DFT results

We ran optB86b-vdW on r2SCAN geometries on Si solute in Hf1 N1 (Fm-3m) (chemical-potential range limited by precipitation of the pure elements or by vacancies forming spontaneously, without other compounds as competing phases) (remark: the same calculation in r2SCAN missed its lab check) and found that its equilibrium activation energy of diffusion by Hf vacancies, from its most stable site (Hf-rich) is 7.45 eV, its equilibrium activation energy of diffusion by N vacancies, from its most stable site (Hf-rich) is 3.32 eV, its equilibrium activation energy of diffusion by Hf vacancies, from its most stable site (N-rich) is 3.92 eV and its equilibrium activation energy of diffusion by N vacancies, from its most stable site (N-rich) is 6.43 eV.